Computed values

r2SCAN+rVV10 gives a vacuum-separated Hf0.5Zr0.5O2 (101) slab containing 6 cation planes and constructed from the tetragonal structure (space group P42/nmc) (indexed on a 3.6 × 3.6 × 5.2 Å cell, Hf and Zr in alternate planes, 1×2 cell, bare, doped with 2 Y for Hf and 1 O vacancy per 90 Å² cell, dopants in the outermost cation layer at the face with the lower vacuum level before doping) (remark: not checked against measurements; the doped film is only metastable) a mean bond-vector displacement upon doping in cation plane 1, counted from the undoped film's higher-vacuum-level face of 0.03 angstrom, a mean bond-vector displacement upon doping in cation plane 2, counted from the undoped film's higher-vacuum-level face of 0.03 angstrom, a mean bond-vector displacement upon doping in cation plane 3, counted from the undoped film's higher-vacuum-level face of 0.06 angstrom, a mean bond-vector displacement upon doping in cation plane 4, counted from the undoped film's higher-vacuum-level face of 0.12 angstrom, a mean bond-vector displacement upon doping in cation plane 5, counted from the undoped film's higher-vacuum-level face of 0.26 angstrom and a mean bond-vector displacement upon doping in cation plane 6, counted from the undoped film's higher-vacuum-level face of 0.43 angstrom.
r2SCAN+rVV10 gives a free-standing (001) slab of polar orthorhombic (Pca21) HfO2 with 6 cation layers (polar axis c, 1×2 cell, with 2 × (OH⁻ added on the positive face and H⁺ added on the negative face), doped with 2 N for O and 1 O vacancy per 52 Å² cell, dopants in the middle layers) (remark: not checked against measurements; the doped film is only metastable) a mean doping-induced bond-vector change in cation layer 1 from the positive polar face of 0.03 angstrom, a mean doping-induced bond-vector change in cation layer 2 from the positive polar face of 0.04 angstrom, a mean doping-induced bond-vector change in cation layer 3 from the positive polar face of 0.14 angstrom, a mean doping-induced bond-vector change in cation layer 4 from the positive polar face of 0.26 angstrom, a mean doping-induced bond-vector change in cation layer 5 from the positive polar face of 0.42 angstrom and a mean doping-induced bond-vector change in cation layer 6 from the positive polar face of 0.36 angstrom.
r2SCAN+rVV10 gives a free-standing (100) slab of polar orthorhombic (Pca21) HfO2 with 6 cation layers (c-axis polarization, clean 1×2 cell, 2 substitutional Dy on Hf and 1 O vacancy per 51 Å² cell, dopants at mid-thickness) (remark: not checked against measurements; the doped film is only metastable) a mean change on doping in the bond vectors of cation layer 1, counted from the surface, mean of both faces of 0.18 angstrom, a mean change on doping in the bond vectors of cation layer 2, counted from the surface, mean of both faces of 0.21 angstrom and a mean change on doping in the bond vectors of cation layer 3, counted from the surface, mean of both faces of 0.23 angstrom.
r2SCAN+rVV10 gives an m-ZrO2 (001) slab in vacuum (P21/c, 6 cation layers) (bare 2×1 supercell of 54 Å² with 1 Mg substituting for Zr and 1 O vacancy, dopants in cation layer 2 from the surface) (remark: not checked against measurements) a mean bond-vector displacement upon doping in cation plane 1 from the face nearest the dopants of 0.53 angstrom, a mean bond-vector displacement upon doping in cation plane 2 from the face nearest the dopants of 0.64 angstrom, a mean bond-vector displacement upon doping in cation plane 3 from the face nearest the dopants of 0.14 angstrom, a mean bond-vector displacement upon doping in cation plane 4 from the face nearest the dopants of 0.05 angstrom, a mean bond-vector displacement upon doping in cation plane 5 from the face nearest the dopants of 0.03 angstrom and a mean bond-vector displacement upon doping in cation plane 6 from the face nearest the dopants of 0.02 angstrom.
r2SCAN+rVV10 predicts that a substrate-free ultrathin film of anatase-type TiO2 (parent space group I41/amd, (101) orientation, 6 cation layers) (2×1 cell with bare faces: 1 Si substituted for Ti, 39 Å² cell, dopant layer = outermost cation layer) (remark: not checked against measurements) has a mean bond-vector displacement upon doping in cation plane 1 from the face nearest the dopants of 0.15 angstrom, a mean bond-vector displacement upon doping in cation plane 2 from the face nearest the dopants of 0.04 angstrom, a mean bond-vector displacement upon doping in cation plane 3 from the face nearest the dopants of 0.01 angstrom, a mean bond-vector displacement upon doping in cation plane 4 from the face nearest the dopants of 0.00 angstrom, a mean bond-vector displacement upon doping in cation plane 5 from the face nearest the dopants of 0.00 angstrom and a mean bond-vector displacement upon doping in cation plane 6 from the face nearest the dopants of 0.00 angstrom.
r2SCAN+rVV10 predicts that a free-standing (100) slab of polar orthorhombic (Pca21) HfO2 with 6 cation layers (c-polar, 1×2 surface cell (51 Å²), clean faces, 1 Al_Hf + 1 H_i, both at the outermost cation layer) (remark: not checked against measurements; the doped film is only metastable) has a mean bond-vector displacement upon doping in cation plane 1 from the face nearest the dopants of 0.36 angstrom, a mean bond-vector displacement upon doping in cation plane 2 from the face nearest the dopants of 0.18 angstrom, a mean bond-vector displacement upon doping in cation plane 3 from the face nearest the dopants of 0.06 angstrom, a mean bond-vector displacement upon doping in cation plane 4 from the face nearest the dopants of 0.03 angstrom, a mean bond-vector displacement upon doping in cation plane 5 from the face nearest the dopants of 0.02 angstrom and a mean bond-vector displacement upon doping in cation plane 6 from the face nearest the dopants of 0.01 angstrom.
r2SCAN+rVV10 gives a free-standing (001) film of 6 cation layers cut from antipolar orthorhombic (Pbca) ZrO2 (indexed on a 10.1 × 5.3 × 5.1 Å cell, bare, doped with 1 La for Zr and 1 interstitial H per 53 Å² cell, dopants in the middle layers) (remark: not checked against measurements) a mean change on doping in the bond vectors of cation layer 1, counted from the surface, mean of both faces of 0.18 angstrom, a mean change on doping in the bond vectors of cation layer 2, counted from the surface, mean of both faces of 0.17 angstrom and a mean change on doping in the bond vectors of cation layer 3, counted from the surface, mean of both faces of 0.17 angstrom.
r2SCAN+rVV10 gives a substrate-free ultrathin film of anatase-type TiO2 (parent space group I41/amd, (101) orientation, 6 cation layers) (2×1 cell, bare, 2 Sc on Ti sites and 1 O vacancy per 39 Å² cell, dopants in the outermost cation layer) (remark: not checked against measurements) a mean bond-vector displacement upon doping in cation plane 1 from the face nearest the dopants of 0.44 angstrom, a mean bond-vector displacement upon doping in cation plane 2 from the face nearest the dopants of 0.14 angstrom, a mean bond-vector displacement upon doping in cation plane 3 from the face nearest the dopants of 0.06 angstrom, a mean bond-vector displacement upon doping in cation plane 4 from the face nearest the dopants of 0.03 angstrom, a mean bond-vector displacement upon doping in cation plane 5 from the face nearest the dopants of 0.01 angstrom and a mean bond-vector displacement upon doping in cation plane 6 from the face nearest the dopants of 0.01 angstrom.
r2SCAN+rVV10 predicts that a free-standing (001) slab of antipolar orthorhombic (Pbca) HfO2 with 6 cation layers (a × b × c = 10.0 × 5.2 × 5.0 Å for indexing, unterminated, 1 Ti_Hf in a 52 Å² surface cell, dopants in the surface-most cation layer) (remark: not checked against measurements) has a mean bond-vector displacement upon doping in cation plane 1 from the face nearest the dopants of 0.20 angstrom, a mean bond-vector displacement upon doping in cation plane 2 from the face nearest the dopants of 0.09 angstrom, a mean bond-vector displacement upon doping in cation plane 3 from the face nearest the dopants of 0.03 angstrom, a mean bond-vector displacement upon doping in cation plane 4 from the face nearest the dopants of 0.01 angstrom, a mean bond-vector displacement upon doping in cation plane 5 from the face nearest the dopants of 0.01 angstrom and a mean bond-vector displacement upon doping in cation plane 6 from the face nearest the dopants of 0.00 angstrom.
r2SCAN+rVV10 gives a free-standing (10-10) film of 8 cation layers cut from α (corundum, R-3c) Al2O3 (indexed on a 4.8 × 4.8 × 13.0 Å cell, 2×1 cell, bare, doped with 2 Mg for Al and 1 O vacancy per 123 Å² cell, dopants in the outermost cation layer) (remark: not checked against measurements) a mean bond-vector displacement upon doping in cation plane 1 from the face nearest the dopants of 0.35 angstrom, a mean bond-vector displacement upon doping in cation plane 2 from the face nearest the dopants of 0.09 angstrom, a mean bond-vector displacement upon doping in cation plane 3 from the face nearest the dopants of 0.06 angstrom, a mean bond-vector displacement upon doping in cation plane 4 from the face nearest the dopants of 0.03 angstrom, a mean bond-vector displacement upon doping in cation plane 5 from the face nearest the dopants of 0.01 angstrom and a mean bond-vector displacement upon doping in cation plane 6 from the face nearest the dopants of 0.01 angstrom.
r2SCAN+rVV10 gives an m-HfO2 (001) slab in vacuum (P21/c, 6 cation layers) (p(2×1), clean surfaces, 1 substitutional Nb at Hf sites with 1 N at O sites per 53 Å² cell, dopants in the middle of the film) (remark: not checked against measurements) a mean change on doping in the bond vectors of cation layer 1, counted from the surface, mean of both faces of 0.01 angstrom, a mean change on doping in the bond vectors of cation layer 2, counted from the surface, mean of both faces of 0.02 angstrom and a mean change on doping in the bond vectors of cation layer 3, counted from the surface, mean of both faces of 0.06 angstrom.
r2SCAN+rVV10 gives a free-standing (100) slab of polar orthorhombic (Pca21) HfO2 with 6 cation layers (c as the polar axis, adsorbate-free 1×2 supercell of area 51 Å² containing 1 Be_Hf and 1 V_O, dopants in the second cation layer from the surface) (remark: not checked against measurements) a mean bond-vector displacement upon doping in cation plane 1 from the face nearest the dopants of 0.69 angstrom, a mean bond-vector displacement upon doping in cation plane 2 from the face nearest the dopants of 0.69 angstrom, a mean bond-vector displacement upon doping in cation plane 3 from the face nearest the dopants of 0.70 angstrom, a mean bond-vector displacement upon doping in cation plane 4 from the face nearest the dopants of 0.22 angstrom, a mean bond-vector displacement upon doping in cation plane 5 from the face nearest the dopants of 0.07 angstrom and a mean bond-vector displacement upon doping in cation plane 6 from the face nearest the dopants of 0.04 angstrom.
r2SCAN+rVV10 gives a free-standing (001) slab of polar orthorhombic (Pca21) Hf0.5Zr0.5O2 with 6 cation layers (polar axis c, Hf and Zr in alternate planes, 1×2 cell, with 2 × (OH⁻ added on the positive face and H⁺ added on the negative face), doped with 1 Si for Hf per 53 Å² cell, dopants in the outermost cation layer at the polarization's negative face) (remark: not checked against measurements; includes a lasting rearrangement of the host) a mean doping-induced bond-vector change in cation layer 1 from the positive polar face of 0.01 angstrom, a mean doping-induced bond-vector change in cation layer 2 from the positive polar face of 0.01 angstrom, a mean doping-induced bond-vector change in cation layer 3 from the positive polar face of 0.02 angstrom, a mean doping-induced bond-vector change in cation layer 4 from the positive polar face of 0.07 angstrom, a mean doping-induced bond-vector change in cation layer 5 from the positive polar face of 0.31 angstrom and a mean doping-induced bond-vector change in cation layer 6 from the positive polar face of 0.66 angstrom.
r2SCAN+rVV10 predicts that an m-HfO2 (001) slab in vacuum (P21/c, 6 cation layers) (2×1 cell, bare, 1 Ca on Hf sites and 1 O vacancy per 53 Å² cell, dopants in the outermost cation layer) (remark: not checked against measurements) has a mean bond-vector displacement upon doping in cation plane 1 from the face nearest the dopants of 0.71 angstrom, a mean bond-vector displacement upon doping in cation plane 2 from the face nearest the dopants of 0.17 angstrom, a mean bond-vector displacement upon doping in cation plane 3 from the face nearest the dopants of 0.06 angstrom, a mean bond-vector displacement upon doping in cation plane 4 from the face nearest the dopants of 0.03 angstrom, a mean bond-vector displacement upon doping in cation plane 5 from the face nearest the dopants of 0.01 angstrom and a mean bond-vector displacement upon doping in cation plane 6 from the face nearest the dopants of 0.01 angstrom.